Computed values

C (Fd-3m), Au on C's site, net spin 1 μB at charge +2 and 2 μB at charge +1
functional: DD-r2SCAN + one-dimensional multiphonon theory with HSE06 coupling
remark: the spin is unsure; from an extrapolated curve; other routes probably dominate; such values missed their lab check badly, and real capture can be far faster
hole capture cross section by direct multiphonon emission at room temperature for the defect in charge state +1: 1.5e-21 cm²

formation of RhH(SiCl₃)(acac) from Rh(acac) and SiHCl₃ via gas-phase oxidative addition, acac: acetylacetonate
functional: ωB97X-D3(BJ)
remark: a ground state's spin is unsure
q(Rh) (Hirshfeld, reactant 1): 0.36 e

Si-Cl bond cleavage in Si(SiH₃)₃-Cl (cluster model of halogen-etched Si) by aqueous OH⁻, no further explicit waters, etchant at 1 mol/L, direct path with no adduct
functional: ωB97M-V/SMD//B3LYP-D4
remark: this method missed its lab check; rough, as its top isn't a saddle; with so few waters the barrier may be far off
ΔG‡(25 °C, largest rise from reactants or any earlier minimum): 20.2 kJ/mol
log₁₀(k_TST/s⁻¹) per bond (25 °C, [etchant] = 1 M): 9.3
per-bond log_10(k_TST/L mol⁻¹ s⁻¹) at 25 °C in the dilute limit: 9.3

gaseous AsO2(OH), name: hydroxodioxoarsenic
functional: binary-encounter-Bethe (BEB) theory on G0W0 levels//ωB97X-D3(BJ)
remark: this method missed its lab check
total electron-impact ionization cross section at the peak: 7.91 Å²

non-crystalline In–Ga–Zn oxide with [In]:[Ga]:[Zn] = 3:1:2, In atom (bonded to 6 O; 2.81 Å from the defect) at interstitial H (charge -1; as H on metal; nearest metals Zn at 1.7 Å, In at 1.9 Å, In at 2.2 Å, In at 2.8 Å and In at 3.2 Å)
functional: LAK on r2SCAN geometries
remark: such values missed their lab check, which had only other elements; a learned potential made the glass; usually not the lowest form at this charge
¹¹⁵In NQCC (C_Q): -141 MHz

zincblende GeSi (#216), Pd substitutional on Si, an ordered alloy, charge +1, spin 1/2, about C3v symmetry, nucleus: Ge with 3 Si at 2.39 to 2.42 Å and 1 Pd at 2.45 Å, 4.06 Å from the atom with the most spin, mean of 3 alike
functional: PBEsol on HSE06 geometries
remark: sensitive to the k-mesh; rough, as it's sensitive to the k-mesh; the isotropic part lacks core polarization
isotropic component of the germanium-73 hyperfine tensor: -4.62 MHz
⁷³Ge dipolar hyperfine constant T (A∥ = a_iso + 2T): -1.45 MHz

ferroelectric LiNbO3 (R3c), interstitial H
functional: DD-RSH-CAM
remark: a lower state may be missing; not checked against measurements
(1+/0) defect level below the bottom of the conduction band: 1.05 eV

AlIr (#221), K diffusing by the vacancy mechanism, on Al's site, paired with a vacancy of Al
functional: optB86b-vdW on r2SCAN geometries
remark: the same calculation in r2SCAN missed its lab check; may not be converged with the cell's size; an upper bound
E_a for diffusion at constant c_v: 2.32 eV

C outdiffusion at Rh(211) (stepped surface), 1.4 C atoms/nm², from its most stable site 2.15 to 4.3 Å deep to that up to 2.15 Å deep
functional: rev-vdW-DF2
remark: this method missed its lab check
overall classical barrier height (ZPE excluded): 1.62 eV
ΔZPE‡: -0.01 eV
frequency factor at 300 °C: 7.2e+12 s⁻¹

solid Er(iPr-guan)3, molecular crystal, space group P-1, 2 formula units per primitive cell
functional: rev-vdW-DF2
remark: this method missed its lab check on differences between like compounds; probably too high, as the crystal has no thermal expansion or disorder
entropy change on sublimation at 298 K and 1 bar: 256 J/(mol K)

amorphous InGaZnO₄ cooled from the melt at 270 K/ps, Ga atom (bonded to 4 O; 3.89 Å from the defect) at two interstitial H from a split H2 (charge 0; as one H on metal and a hydroxyl; the metals nearest to either H are Zn at 1.7 Å, In at 2.1 Å, Zn at 2.5 Å, Zn at 2.5 Å and In at 2.7 Å)
functional: LAK on r2SCAN geometries
remark: such values missed their lab check; a learned potential made the glass
⁷¹Ga quadrupole coupling constant (C_Q): -18.2 MHz

Pt (Fm-3m), in shear on (110) along [1-10], other stresses relaxed
functional: r2SCAN
remark: a lower, probably false magnetic state was set aside; past the first instability in r2SCAN
normal strain ε_n across the shear plane at γ = 7%: -0.5 %
normal strain ε_n across the shear plane at γ = 10.5%: -1.2 %
normal strain ε_n across the shear plane at γ = 14%: -1.9 %
normal strain ε_n across the shear plane at γ = 17.5%: -2.7 %
normal strain ε_n across the shear plane at γ = 19.2%: -3.1 %
normal strain ε_n across the shear plane at γ = 20.1%: -3.3 %